crystal & symmetry & case & method & remark & result \\
\hline
WSi2 & I4/mmm & Co diffusing interstitially & r²SCAN & - & net Bader charge of the Co atom in the transition state -1.27 e; m_Co at the TS 0.5 μB; relaxation volume ΔV_rel at the transition state 20.8 Å^3; nearest cobalt-silicon distance at the transition state 2.00 angstrom; nearest cobalt-tungsten distance at the transition state 2.18 angstrom \\
bare Co(0001) & - & surface Co atom (bonded to H and 9 Co; level with the adsorbate-free surface's top heavy atom; one of 2 alike) beside reacted BuSH (split into C4H9S (on Co) and H (on Co)), coverage 1.19 per nm² & r2SCAN on r2SCAN+rVV10 geometries & other products may be lower & Bader effective charge of cobalt in the ground state 0.05 e; final-state partial charge on Co from Bader analysis, including the charge of the core hole -0.06 e; ground-state spin moment localized on Co 1.78 μB; Co local magnetic moment (spin part, with core hole) 0.47 μB \\
Ti2CN & I4_1/amd & Co dopant on a Ti site, an ordered alloy & r²SCAN & - & net Bader charge of cobalt 0.89 e; Co site moment, m(Co) 1.90 μB; relaxation volume ΔV_rel -0.7 Å^3; shortest Co-C interatomic distance 2.03 angstrom; shortest Co-N interatomic distance 2.22 angstrom \\
clean CoSi2(111) surface with Si–Co–Si trilayer termination & - & surface Co atom (bonded to 7 Si, and to C of the adsorbate; 0.4 Å below the adsorbate-free surface's top heavy atom) beside reacted acetic acid (split into C2H3O (on Co and Si) and OH (on Si)), coverage 0.91 per nm² & r2SCAN on r2SCAN+rVV10 geometries & other products may be lower & Bader effective charge of cobalt in the ground state -0.82 e; final-state partial charge on Co from Bader analysis, including the charge of the core hole -0.62 e \\
TaN & P-6m2 & vacancy-mediated Co diffusion, on Ta's site, paired with a vacancy of Ta & r²SCAN & - & Q_Bader(Co), lowest-energy state 0.72 e; magnetic moment of the cobalt atom in the minimum-energy configuration 2.00 μB; relaxation volume Ω_rel of the lowest-energy state -7.2 Å^3; shortest Co-N distance in the lowest-energy state 2.25 angstrom; shortest Co-Ta distance in the lowest-energy state 2.80 angstrom \\
Mo2C & Pbcn & vacancy-mediated Co diffusion, on Mo's site, paired with a vacancy of Mo, axes a < c < b & r²SCAN & - & net Bader charge of the Co atom in the transition state 0.25 e; m_Co at the TS 0.96 μB; relaxation volume ΔV_rel at the transition state -10.2 Å^3; nearest cobalt-carbon distance at the transition state 1.91 angstrom; nearest cobalt-molybdenum distance at the transition state 2.45 angstrom \\
MoP & P-6m2 & vacancy-mediated Co diffusion, on Mo's site, paired with a vacancy of Mo & r²SCAN & - & Q_Bader(Co), lowest-energy state 0.44 e; magnetic moment of the cobalt atom in the minimum-energy configuration 1.41 μB; relaxation volume Ω_rel of the lowest-energy state -5.2 Å^3; shortest Co-P distance in the lowest-energy state 2.40 angstrom \\
Ru & P6_3/mmc & substitutional Co & r²SCAN & - & net Bader charge of cobalt 0.20 e; Co site moment, m(Co) 1.57 μB; relaxation volume ΔV_rel -2.3 Å^3; shortest Co-Ru interatomic distance 2.62 angstrom \\